Simulation summary

crystal & symmetry & system & theory & work function [eV] \\
\hline
GdLa$_{2}$O$_{3}$ & Immm & (130)-oriented surface & DFT (r2SCAN) & 2.74 \\
Y$_{3}$SiTe$_{2}$ & Immm & (010)-oriented surface & r²SCAN+rVV10 & 3.18 \\
CrAg$_{6}$F$_{12}$ & R-3 & (10-11)-oriented surface & DFT (r2SCAN) & 6.20 \\
Co5B16 & Pmma & (001) surface, no spin & DFT (r2SCAN) & 5.36 \\
Zn2Mn3O8 & P63mc & (10-10) surface & r²SCAN+U & 6.59 \\
V$_{6}$GeP & Pm-3 & (211)-oriented surface & DFT (r2SCAN) & 3.95 \\
Mn$_{2}$Ti & P6$_{3}$/mmc & (10-10)-oriented surface & DFT (r2SCAN) & 4.07 \\
PdSrLi$_{3}$ & I4mm & (110)-oriented surface & DFT (r2SCAN) & 2.70 \\